[HSE06 hybrid DFT] HfZrO4 (Pc), W on Hf's site next to interstitial H, net spin 1 μB at charge -2 and 0 μB at charge -3, in a metastable form at charge -3: mass-weighted structural difference ΔQ = (Σ mi ΔR_i²)^½ between charge states -2 and -3 = 2.47 amu^½ Å, max. atomic displacement, -2/-3 = 0.14 Å